monoclinic Cd2RhF8 (space group C2/m) by r2SCAN shifted to the HSE06 gap => refractive index at long wavelengths 1.72, electronic permittivity 2.97, refractive index at 589 nm 1.81, birefringence at long wavelengths 0.129, birefringence at 589 nm 0.267, onset of direct absorption at 1 per μm 2.32 eV